Calculated properties

When Ge6SiC5 (Cm) (at a pressure of 4 GPa) is calculated with DFT-r2SCAN, the longest C–neighbour distance in the first coordination sphere is 2.184 angstrom and the ΔV/V0 is -2.923 %.

We ran DFT-PBE on Nb4CN3 (Pm) (-0.5% biaxial strain in the (100) plane) and found that its longest C–neighbour distance in the first coordination sphere is 2.549 angstrom and its ε⊥ (normal to the (100) plane) is 0.728 %.

When ZrTa2Mo3C6 (P2/m) (+1.6% biaxial strain parallel to (001)) is calculated with DFT-PBEsol, the longest C–neighbour distance in the first coordination sphere is 2.295 angstrom and the ε⊥ (normal to the (001) plane) is -1.239 %.

We ran DFT-r2SCAN on HfTa2NbC4 (Cm) (-1.5% biaxial strain parallel to (001)) and found that its longest C–neighbour distance in the first coordination sphere is 2.283 angstrom and its ε⊥ (normal to the (001) plane) is 0.808 %.

When Mn5C2 (C2/c) (-3% biaxial strain parallel to (001)) is calculated with DFT-PBEsol, the longest C–neighbour distance in the first coordination sphere is 2.122 angstrom and the ε⊥ (normal to the (001) plane) is 3.122 %.

When Ta5NbC6 (Pmmm) (-3% biaxial strain parallel to (001)) is calculated with DFT-PBE, the longest C–neighbour distance in the first coordination sphere is 2.239 angstrom and the ε⊥ (normal to the (001) plane) is 1.833 %.

We ran DFT-PBEsol on VCrB7C (Pm) (+0.75% biaxial strain parallel to (001)) and found that its longest C–neighbour distance in the first coordination sphere is 1.790 angstrom and its ε⊥ (normal to the (001) plane) is -0.147 %.

When Hf2CN (C2/m) (-2% uniaxial deformation along [100]) is calculated with DFT-PBEsol, the longest C–neighbour distance in the first coordination sphere is 2.297 angstrom and the average transverse strain is 0.478 %.

When GeSi4C4Sn (Imm2) (-1% biaxial strain parallel to (001)) is calculated with DFT-PBE, the longest C–neighbour distance in the first coordination sphere is 1.958 angstrom and the ε⊥ (normal to the (001) plane) is 0.668 %.

We ran DFT-PBEsol on Zr2Ta3C5 (C2/m) (+0.75% biaxial strain parallel to (001)) and found that its longest C–neighbour distance in the first coordination sphere is 2.322 angstrom and its ε⊥ (normal to the (001) plane) is -0.385 %.

When Ni2TeCS2 (P21) (+0.5% biaxial strain parallel to (001)) is calculated with DFT-PBE, the longest C–neighbour distance in the first coordination sphere is 2.094 angstrom and the ε⊥ (normal to the (001) plane) is -0.449 %.

When TiMoCN (Cm) (-2.4% biaxial strain parallel to (001)) is calculated with DFT-PBEsol, the longest C–neighbour distance in the first coordination sphere is 2.125 angstrom and the ε⊥ (normal to the (001) plane) is 1.344 %.